Simulation summary

silver copper gallium oxide (AgCu2Ga3O6) (C2/m) / HSE06 / theoretical minimum direct band gap: 2.27 eV / theoretical energy gap including spin-orbit interaction: 2.24 eV / theoretical density: 6.59 g/cc / formation energy ΔEcp relative to the most competing phases: 42 meV atom⁻¹
CuAlTeS (Cc) / HSE06 / theoretical minimum direct band gap: 2.51 eV / theoretical density: 4.56 g/cc / formation energy ΔEcp relative to the most competing phases: 43 meV atom⁻¹
α-gallia (R-3c) / HSE06 / theoretical minimum direct band gap: 4.87 eV / theoretical energy gap including spin-orbit interaction: 4.62 eV [measured: smallest direct gap 5.32 eV (corundum), band gap 5.1 eV (α, corundum)]
Ca3BiBO3 (P63/mmc) / HSE06 / theoretical minimum direct band gap: 2.56 eV